Simulation summary

- La4C5Cl2 [C2/m], r2SCAN structure, axes b < c < a: PBEsol + Boltzmann transport with a constant relaxation time (remark: the same calculation in r2SCAN missed its lab check on Hall coefficients for a constant mean free path) direction-averaged initial slope dρ_H/dB of the ordinary Hall resistivity at 295 K (negative if electron-like) -8.89 ×10⁻¹⁰ m³/C
- B–O bond scission by F⁻(aq) in the B(OH)₂–OSi(OH)₃ cluster model of borosilicate glass, associative attack at 1 molar etchant, with 3 more water molecules included explicitly: r2SCAN-D4/SMD//B3LYP-D4 (remark: this method missed its lab check) ΔG of the reactant complex vs. separated reactants (25 °C) -2.2 kJ mol⁻¹, relative Gibbs energy of TS1 (B-F formation, 25 °C, separated reactants taken as zero) 21.9 kJ mol⁻¹, ΔG of the adduct intermediate with respect to the separate reactants at 25 °C -4.6 kJ mol⁻¹, Gibbs free energy of TS2 (B–O bond cleavage) relative to the separated reactants at 25 °C 53.9 kJ mol⁻¹, Gibbs free energy of the product complex relative to the separated reactants at 25 °C 2.6 kJ mol⁻¹
- diamond cubic Si, Al_{Si}-Au_{Si} associate, charge +1, spin 1/2, about Cs symmetry, nucleus: Si with 3 Si at 2.33 to 2.37 Å and 1 Au at 2.45 Å, 4.12 Å from the atom with the most spin, mean of 2 alike: r2SCAN on HSE06 geometries spin density integrated over the atom's Voronoi cell 0.069 electrons
- fluorine-doped P6₃mc ZnO with 1.39% substitution on the oxygen sublattice (5.9×10²⁰ dopant atoms/cm³), periodic charge-neutral doping, pristine r2SCAN lattice constants, SOC not included: TASK on r2SCAN geometries (remark: the same calculation in HSE06 missed its lab check) calculated band gap change of the undoped host at the same electron concentration in a jellium background -0.029 eV, absorption-edge upshift ΔE (undoped host + jellium, same electron concentration n) 0.857 eV, Drude effective mass of the pure host with as many conduction electrons on a homogeneous positive background 0.397 m₀, bare free-carrier plasmon energy of the impurity-free host with the same number of added electrons in jellium 1.43 eV
- amorphous Al2O3 with 7.2 F per nm², ligand transfer F* + SiHCl(CH3)2 → H* + SiFCl(CH3)2, which hands H to a top Al atom (originally bonded to 2 O and 2 F), 1.11 nm² cell: HSE06-D3(BJ)//r2SCAN+rVV10 (remark: r2SCAN+rVV10 missed its lab check on barriers; one patch of a glass that a learned potential made; the barrier may be largely the molecule's release from another site; the surface is metastable, as it has a lower form) energy barrier from the adsorbed state 1.22 eV, transition-state energy relative to the separated reactants 0.26 eV, reverse reaction barrier with the products still adsorbed 0.59 eV, max_(i<j) (E_j − E_i) along the reaction path, including desorption 1.31 eV
- metal-insulator-metal stack (amorphous HfO₂, TaN(001) electrodes, O excess of 4.8 atoms/nm²), Ta atom (bonded to 3 O at 1.99 to 2.12 Å and 5 N at 2.19 to 2.52 Å; bonded to the added O; 0.5 Å outside the electrode's outer plane) at interstitial O (2.2 Å into the amorphous HfO2 from the electrode's outer plane) in a stack: PBEsol ΔSCF on r2SCAN geometries (remark: atoms' shifts narrowly missed their lab check; one small model of the interface; the stack has a lower, rebuilt form) Ta 4f core-level shift relative to the same atom in the defect-free structure 0.10 eV, initial-state part of the defect-induced Ta 4f BE shift (same atom, with vs. without the defect) 0.06 eV, final-state relaxation contribution to the Ta 4f BE shift vs. the same atom with no defect 0.04 eV
- surface reaction IrH(CO)_ads → Ir(CO)_ads + H_ads on single-crystal Ir(111): harmonic transition-state theory on r2SCAN+rVV10//rev-vdW-DF2 (remark: the same calculation in rev-vdW-DF2 missed its lab check on barriers) log10 of the forward rate coefficient in s⁻¹ at 200 °C 10.4, log10 of the forward rate coefficient in s⁻¹ at 300 °C 10.9, log10 of the forward rate coefficient in s⁻¹ at 400 °C 11.3, log10(k_rev/s⁻¹) at 300 °C, per site at unit coverages 12.1
- an O vacancy near the interface of Al2O3 on Ga-terminated GaAs(001), 0.1 Å into the amorphous Al2O3 from interface 1, the upper cation-terminated (001) face of GaAs against Al2O3, total charge 0, reaction: the O vacancy + H2 → 2 H on its cations: HSE06 + transition-state theory with a kT/h prefactor (remark: one path at one site in one model; not checked against measurements) log₁₀ of the forward reaction rate (s⁻¹) including zero-point energy at 125 °C 9.5, log₁₀ of the forward reaction rate (s⁻¹) including zero-point energy at 400 °C 11.1, log10 of the backward rate constant in s⁻¹, including ZPE correction, at 125 °C -4.8, log10 of the backward rate constant in s⁻¹, including ZPE correction, at 400 °C 2.7
- zinc-blende GaAs, F_{As}, lowest-energy configuration for each charge state: DFT-HSE06 formation enthalpy change ΔH_f of the defect (q = +2, E_F = E_VBM) at -1.5% hydrostatic volumetric strain 62 meV, formation enthalpy change ΔH_f of the defect (q = +2, E_F = E_VBM) at +1.5% hydrostatic volumetric strain -66 meV, formation energy relative to the unstrained crystal at -2% biaxial strain in the (001) plane, most stable orientation, defect charge +2, Fermi energy at the valence band edge 143 meV, formation energy relative to the unstrained crystal at +2% biaxial strain in the (001) plane, most stable orientation, defect charge +2, Fermi energy at the valence band edge 108 meV, change in defect formation energy at -1% strain under uniaxial stress along [110] for charge state +2, most favorable orientation, Fermi level at the VBM 76 meV, change in defect formation energy at +1% strain under uniaxial stress along [110] for charge state +2, most favorable orientation, Fermi level at the VBM 16 meV
- AlN(0001) with 3/4 ML NH₂ and 1/4 ML NH₃ on the top-layer Al atoms, reaction N-H* + SiMe2(NMe2)2 → N-SiMe2(NMe2)* + HNMe2 (SiMe2(NMe2)2 = bis(dimethylamino)dimethylsilane), surface cell area 1.00 nm², p = 10 Pa: transition-state theory on HSE06-D3(BJ)//r2SCAN+rVV10 (remark: r2SCAN+rVV10 missed its lab check on sticking probabilities; includes a surface proton's move; the polar slab has an unscreened field) log k_b (base 10, backward reaction, s⁻¹) at 250 °C -6.7
- tetragonal CuAl₂ intermetallic [I4/mcm], randomly located nitrogen interstitial defects (N_i), concentration of 2.9 per 100 host sites: LDA on PBEsol geometries g(E_F), electronic density of states per atom at the Fermi level 0.32 states/(eV atom)
- rhombohedral calcium silicide CaSi₂ [R3̄m], Caᵢ: PBEsol + dilute-defect thermodynamics (remark: not checked against measurements) E_f,eff (low T, stoichiometric composition) 3.68 eV
- gas-phase dissociative electron attachment e⁻ + Cu(acac)(SMe2) → Cu(SMe2)⁻ (as loosely held pieces) + acac, acac: acetylacetonato: B2GP-PLYP-D3(BJ)//ωB97X-D3(BJ) (remark: not checked against measurements; a ground state's spin is unsure) reaction threshold energy from thermochemistry at 0 K 3.59 eV
- TaH₂_ads → TaH_ads + H_ads on silicon-terminated TaSi₂(101̄2): harmonic transition-state theory on r2SCAN+rVV10//rev-vdW-DF2 (remark: the same calculation in rev-vdW-DF2 missed its lab check on barriers; the surface itself rearranges) log10 of the forward rate coefficient in s⁻¹ at 200 °C 7.2, log10 of the forward rate coefficient in s⁻¹ at 300 °C 8.3, log10 of the forward rate coefficient in s⁻¹ at 400 °C 9.1, log10(k_rev/s⁻¹) at 300 °C, per site at unit coverages 9.7
- orthorhombic zirconium silicide ZrSi₂ [Cmcm], Pᵢ: RPBE (remark: not checked against measurements; a host atom left its site as it relaxed) ΔE_f relative to the most stable P site (Zr-rich limit set by E_f = 0 for a native defect) 3.69 eV, ΔE_f relative to the most stable P site (Si-rich limit set by E_f = 0 for a native defect) 2.23 eV, relative formation energy of P (most stable site = 0) at chemical potentials midway between the two limits 2.96 eV
- Sn_Ga + H near the interface of amorphous Al₂O₃ on amorphous InGa₃Zn₂O₈, in the amorphous InGa₃Zn₂O₈, 0.7 Å away from interface 1: DFT-HSE06 (remark: one site in one model) total spin magnetisation in charge state +1 1 μB, largest atomic Hirshfeld spin population, on Sn, charge state +1 0.43 μB